Computed values

With PET-OMat-S (machine-learned potential), we obtain for Sn₂GeSi (Pmm2) (-2% (001) biaxial strain) an E_strain of 5.619 meV per atom and an average in-plane stress (σxx + σyy)/2 (tensile > 0) of -1.552 GPa.
With MACE-MPA-0 (machine-learned potential), we obtain for Re3Mn3In2C2 (P-4m2) (-1.5% biaxial strain in the (001) plane) (remark: not the ground state) an E_strain of 6.977 meV per atom and an average in-plane stress (σxx + σyy)/2 (tensile > 0) of -5.756 GPa.
Calculations on Mg₂SnSiO₆ (R3) (+0.75% (101̄0) biaxial strain) with MACE-MPA-0+D3(BJ) (machine-learned potential) yield an E_strain of 1.111 meV per atom and an average in-plane stress (σxx + σyy)/2 (tensile > 0) of 2.308 GPa.
With MACE-MPA-0 (machine-learned potential), we obtain for Co₃Cu₂ (Immm) (uniaxially strained by -1.6% along [100]) an E_strain of 1.979 meV per atom and a stress along the uniaxial loading direction (positive for tension) of -3.589 GPa.